{"compound": "Sc2CoSb", "space_group": "P21/m", "method": "r2SCAN", "states at Fermi level with spin-orbit coupling [per eV per atom]": 0.05}
{"compound": "Al2Ir3Ta", "space_group": "P4/mmm", "method": "r2SCAN", "states at Fermi level with spin-orbit coupling [per eV per atom]": 0.27, "cohesive energy with spin-orbit coupling [eV/atom]": 6.58}